hybrid DFT (HSE06) predicts that Ga_{Al}-C_{N} in 2H-aluminium nitride (in its lowest form at each charge) (remark: not checked against measurements) has a relaxation volume in charge state -1 with the Fermi level at the valence band maximum of 6.3 Å^3, a relaxation volume for q = -1, E_F at the CBM of -0.7 Å^3, a strain derivative of the defect formation energy, dE_f/dε, for biaxial tension in the (001) plane, q = -1, E_F at the VBM of -231 meV/% and a strain sensitivity of the charged-state formation energy at the VBM, q = -1, uniaxial tensile stress along [100], signed per unit tensile strain of -82 meV/%.

DD-r²SCAN predicts that Ga_{Zr}-Al_{Zr} in monoclinic zirconium oxide in P2₁/c (in its lowest form at each charge) (remark: not checked against measurements) has a relaxation volume of the defect with charge 0 of -3.9 Å^3, a slope of the defect formation energy versus biaxial strain in the (001) plane (tensile positive) for charge state 0 of 256 meV/% and a strain coefficient of the formation energy for uniaxial stress along [100], tension positive, charge state q = 0 of 62 meV/%.

DD-r²SCAN predicts that vanadium at the hafnium position in hafnium orthosilicate in I4₁/amd (in its lowest form at each charge) (remark: not checked against measurements) has a relaxation volume in charge state -1 with the Fermi level at the valence band maximum of -2.1 Å^3 and a relaxation volume for q = -1, E_F at the CBM of -6.0 Å^3.

DD-r²SCAN gives the point defect Sc_{Al} in sapphire (aluminium oxide) (in its lowest form at each charge) (remark: not checked against measurements) a relaxation volume of the defect with charge 0 of 7.8 Å^3, a slope of the defect formation energy versus biaxial strain in the (001) plane (tensile positive) for charge state 0 of -240 meV/% and a strain coefficient of the formation energy for uniaxial stress along [100], tension positive, charge state q = 0 of -85 meV/%.

DFT (r2SCAN) predicts that Cl migration by the interstitial mechanism in Ti2AlN in P63/mmc (at the highest saddle for diffusion in three dimensions, Cl next to 3 Ti and 3 Al, host N displaced off the lattice sites) (remark: rough, from a coarse k-mesh) has a trace of the relaxation volume tensor of 20.0 Å^3.

hybrid DFT (HSE06) predicts that Zr_{Hf}-Mg_{Hf} in polar orthorhombic hafnium dioxide in Pca2₁ (in its lowest form at each charge) (remark: not checked against measurements) has a relaxation volume of the defect with charge 0 of 3.0 Å^3, a slope of the defect formation energy versus biaxial strain in the (001) plane (tensile positive) for charge state 0 of 14 meV/% and a strain coefficient of the formation energy for uniaxial stress along [100], tension positive, charge state q = 0 of 50 meV/%.

DFT (r2SCAN) gives O trapped at a vacancy of Si in NiSi in Pnma (O next to 1 Si and 3 Ni) (remark: rough, from a coarse k-mesh) a trace of the relaxation volume tensor of 1.8 Å^3.

hybrid DFT (HSE06) gives Cu on Ga's site next to Sn on Ga's site in zinc-blende GaAs in F-43m (in its lowest form at each charge) a relaxation volume of the defect with charge 0 of 6.1 Å^3, a min. slope of formation energy vs. (001) biaxial tensile strain across orientational variants of the defect, charge 0 of -67 meV/%, a (dE_f/dε_∥)_max over orientations, (001) biaxial strain, tension positive, q = 0 of -2 meV/%, a strain derivative of the defect formation energy for uniaxial stress along [110] (tensile strain positive), charge state 0, minimum over defect orientations of -40 meV/% and a rate of change of the formation energy with uniaxial-stress tensile strain along [110], q = 0, highest value over orientations of 27 meV/%.

DFT (r2SCAN) predicts that C at a vacancy of Ni near Ni on Al's site in Ni₂Al₃ in P3̄m1 (replacing one 2d Al atom) (remark: another form has nearly the same energy) has a point-defect relaxation volume from a 180-site supercell calculation of -5.8 Å^3, a separation between the defect atom and its nearest Ni neighbour of 1.78 angstrom and a Bader charge of the C defect atom of -1.99 e.

DD-r²SCAN predicts that Pb on Zn's site in wurtzite ZnO in P63mc (in its lowest form at each charge) (remark: not checked against measurements) has a relaxation volume of the defect with charge 0 of 13.4 Å^3, a slope of the defect formation energy versus biaxial strain in the (001) plane (tensile positive) for charge state 0 of -116 meV/% and a strain coefficient of the formation energy for uniaxial stress along [100], tension positive, charge state q = 0 of -32 meV/%.

hybrid DFT (HSE06) gives Vac_{Ga}-Si_{Ga} in zinc-blende gallium(III) phosphide (in its lowest form at each charge) (remark: the spin is unsure; not checked against measurements) a relaxation volume of the defect with charge 0 of -12.7 Å^3, a min. slope of formation energy vs. (001) biaxial tensile strain across orientational variants of the defect, charge 0 of 39 meV/%, a (dE_f/dε_∥)_max over orientations, (001) biaxial strain, tension positive, q = 0 of 100 meV/%, a strain derivative of the defect formation energy for uniaxial stress along [110] (tensile strain positive), charge state 0, minimum over defect orientations of -11 meV/% and a rate of change of the formation energy with uniaxial-stress tensile strain along [110], q = 0, highest value over orientations of 60 meV/%.

DFT (r2SCAN) predicts that Hᵢ-Na_{Cd} in zinc-blende cadmium(II) telluride (in its lowest form at each charge) (remark: not checked against measurements) has a relaxation volume of the defect with charge 0 of 7.6 Å^3, a slope of the defect formation energy versus biaxial strain in the (001) plane (tensile positive) for charge state 0 of -13 meV/%, a strain derivative of the defect formation energy for uniaxial stress along [110] (tensile strain positive), charge state 0, minimum over defect orientations of -19 meV/% and a rate of change of the formation energy with uniaxial-stress tensile strain along [110], q = 0, highest value over orientations of 7 meV/%.

hybrid DFT (HSE06) predicts that N_{O}-F_{O} in rhombohedral lanthanum aluminum oxide in R3̄c (in its lowest form at each charge) (remark: rough, as the host's stress is far from linear; not checked against measurements) has a relaxation volume of the defect with charge 0 of 3.3 Å^3, a slope of the defect formation energy versus biaxial strain in the (001) plane (tensile positive) for charge state 0 of -55 meV/%, a strain derivative of the defect formation energy for uniaxial stress along [100] (tensile strain positive), charge state 0, minimum over defect orientations of -47 meV/% and a rate of change of the formation energy with uniaxial-stress tensile strain along [100], q = 0, highest value over orientations of 43 meV/%.

DD-r²SCAN gives a complex of vanadium at the silicon position and phosphorus at the silicon position in 4H-carborundum (in its lowest form at each charge) (remark: not checked against measurements) a relaxation volume of the defect with charge 0 of 3.4 Å^3, a slope of the defect formation energy versus biaxial strain in the (001) plane (tensile positive) for charge state 0 of -128 meV/%, a strain derivative of the defect formation energy for uniaxial stress along [100] (tensile strain positive), charge state 0, minimum over defect orientations of -68 meV/% and a rate of change of the formation energy with uniaxial-stress tensile strain along [100], q = 0, highest value over orientations of -40 meV/%.

DD-r²SCAN predicts that Te_{Si}-Sb_{Si} in c-elemental silicon (in its lowest form at each charge) (remark: the pair may not be bound) has a relaxation volume in charge state +2 with the Fermi level at the valence band maximum of 25.7 Å^3, a relaxation volume for q = +2, E_F at the CBM of 20.2 Å^3, a strain derivative of the defect formation energy, dE_f/dε, for biaxial tension in the (001) plane, q = +2, E_F at the VBM of -201 meV/%, a strain derivative of the defect formation energy for uniaxial stress along [110] (tensile strain positive), charge state +2, E_F at the VBM, minimum over defect orientations of -111 meV/% and an upper limit over orientations of the formation energy vs. tensile strain slope, uniaxial stress along [110], charge +2, Fermi energy at the valence band edge of -77 meV/%.

DFT (r2SCAN) predicts that Vac_{Cu}-Mg_{Cu} in cuprite (dicopper oxide) (in its lowest form at each charge) (remark: not checked against measurements) has a relaxation volume of the defect with charge 0 of -19.8 Å^3, a min. slope of formation energy vs. (001) biaxial tensile strain across orientational variants of the defect, charge 0 of 9 meV/%, a (dE_f/dε_∥)_max over orientations, (001) biaxial strain, tension positive, q = 0 of 101 meV/%, a strain derivative of the defect formation energy for uniaxial stress along [110] (tensile strain positive), charge state 0, minimum over defect orientations of -14 meV/% and a rate of change of the formation energy with uniaxial-stress tensile strain along [110], q = 0, highest value over orientations of 55 meV/%.

DFT (r2SCAN) gives the point defect Moᵢ in wurtzite gallium(III) nitride (in the lowest form on its migration path) (remark: a rival form or path lies close; not checked against measurements) a relaxation volume in charge state +2 with the Fermi level at the valence band maximum of 19.0 Å^3 and a relaxation volume for q = +2, E_F at the CBM of 30.4 Å^3.

DFT-PBEsol gives the point defect Oᵢ in sphalerite zinc telluride (in the lowest form on its migration path) (remark: not checked against measurements) a relaxation volume in charge state -2 with the Fermi level at the valence band maximum of 5.5 Å^3 and a relaxation volume for q = -2, E_F at the CBM of -24.7 Å^3.

DFT (r2SCAN) predicts that the point defect Cr_{Ge} in tetragonal germanium oxide (in its lowest form at each charge) (remark: not checked against measurements) has a relaxation volume in charge state +1 with the Fermi level at the valence band maximum of 0.0 Å^3 and a relaxation volume for q = +1, E_F at the CBM of 8.3 Å^3.

DFT (r2SCAN) predicts that P trapped at a vacancy of Co in CoSi2 in Fm-3m (P next to 8 Si) (remark: rough, from a coarse k-mesh) has a trace of the relaxation volume tensor of 6.2 Å^3.

hybrid DFT (HSE06) predicts that Ga on Hf's site next to interstitial H in HfZrO4 in Pc (an ordered alloy, in its lowest form at each charge) (remark: not checked against measurements) has a relaxation volume of the defect with charge 0 of 1.2 Å^3, a slope of the defect formation energy versus biaxial strain in the (001) plane (tensile positive) for charge state 0 of 4 meV/% and a strain coefficient of the formation energy for uniaxial stress along [100], tension positive, charge state q = 0 of -59 meV/%.

HSEsol gives Cuᵢ-Ge_{Si} in alpha-quartz silicon dioxide (in its lowest form at each charge) (remark: not checked against measurements) a relaxation volume in charge state +2 with the Fermi level at the valence band maximum of 0.5 Å^3 and a relaxation volume for q = +2, E_F at the CBM of 33.9 Å^3.

RPBE gives Pt on Zr's site next to a vacancy of Zr in rock-salt ZrN in Fm-3m (in the lowest form on its migration path) (remark: not checked against measurements) a trace of the relaxation volume tensor of 3.5 Å^3.

hybrid DFT (HSE06) gives Ag on Ga's site in CuAu-I ordered InGaAs2 in P-4m2 (an ordered alloy, in its lowest form at each charge) (remark: not checked against measurements) a relaxation volume in charge state -1 with the Fermi level at the valence band maximum of 5.6 Å^3, a relaxation volume for q = -1, E_F at the CBM of -11.0 Å^3, a strain derivative of the defect formation energy, dE_f/dε, for biaxial tension in the (001) plane, q = -1, E_F at the VBM of -58 meV/% and a dE_f/dε under uniaxial stress ∥ [100] (tetragonal setting, tensile ε > 0, charge state -1, E_F = E_VBM) of -28 meV/%.